tetragonal BiAgLaF (P4/nmm, tetragonal) | r2SCAN | mass per unit volume 8.833 g/cc | average nearest-neighbor distance 2.788 Å | unit-cell edge length a 4.368 Å | mean Bi-site bond distance (CN = 4) 2.936 Å
cubic Cu₄As₆N₁₂O (I4̄3m, cubic) | r2SCAN | mass per unit volume 4.995 g/cc | average nearest-neighbor distance 1.839 Å | unit-cell edge length a 8.389 Å | mean As-site bond distance (CN = 4) 1.787 Å
tetragonal GaPt₆W (P4/mmm, tetragonal) | r2SCAN | mass per unit volume 19.43 g/cc | average nearest-neighbor distance 2.758 Å | unit-cell edge length a 3.924 Å | lattice parameter c 7.903 Å | mean W-site bond distance (CN = 12) 2.760 Å
RuIrNi4Si6 (Pmm2) | r2SCAN | mass per unit volume 8.020 g/cc | average nearest-neighbor distance 2.343 Å | unit-cell edge length a 2.930 Å | unit-cell edge length b 3.378 Å | lattice parameter c 14.57 Å | mean Ir-site bond distance (CN = 12) 2.661 Å
tetragonal SnPdMgLi (P4₂22, tetragonal) | r2SCAN | mass per unit volume 6.204 g/cc | average nearest-neighbor distance 2.772 Å | unit-cell edge length a 6.528 Å | lattice parameter c 6.441 Å
monoclinic W₂Nb₂CN₂ (C2, monoclinic), C2 site ordering | r2SCAN | mass per unit volume 12.13 g/cc | average nearest-neighbor distance 2.140 Å | unit-cell edge length a 6.134 Å | unit-cell edge length b 8.670 Å | lattice parameter c 6.109 Å | interaxial angle β in the conventional cell 90.34 deg
cubic Co₇W (Fm3̄m, cubic), +1% isotropic strain within the (001) plane | PBEsol | mass per unit volume 11.31 g/cc | average nearest-neighbor distance 2.483 Å | minimum first-shell coordination distance d_min of W 2.483 Å | distance from W to its farthest first-shell neighbor 2.511 Å | strain component in the direction normal to (001) -1.298 %
trigonal cuprous hexafluoroantimonate (P3m1, trigonal) | PBEsol | mass per unit volume 3.663 g/cc | average nearest-neighbor distance 1.934 Å | unit-cell edge length a 5.752 Å | lattice parameter c 14.21 Å
WRu2Co (R-3m) | r2SCAN | mass per unit volume 13.32 g/cc | average nearest-neighbor distance 2.642 Å | unit-cell edge length a 2.720 Å | lattice parameter c 25.97 Å | mean Ru-site bond distance (CN = 12) 2.697 Å
trigonal ReWSeTe₃ (P3m1, trigonal) | rev-vdW-DF2 | mass per unit volume 9.615 g/cc | average nearest-neighbor distance 2.678 Å | unit-cell edge length a 3.478 Å | mean Re-site bond distance (CN = 6) 2.703 Å
orthorhombic Ga₂Cu₄AgLiS₈ (Amm2, orthorhombic), external pressure of 15 GPa | r2SCAN | mass per unit volume 4.906 g/cc | average nearest-neighbor distance 2.184 Å | minimum first-shell coordination distance d_min of Cu 2.160 Å | distance from Cu to its farthest first-shell neighbor 2.176 Å | volumetric strain -14.30 %
Mg4Pd3Cd (R-3m) | r2SCAN | mass per unit volume 6.536 g/cc | average nearest-neighbor distance 2.726 Å | unit-cell edge length a 4.553 Å | lattice parameter c 22.46 Å | mean Cd-site bond distance (CN = 14) 3.004 Å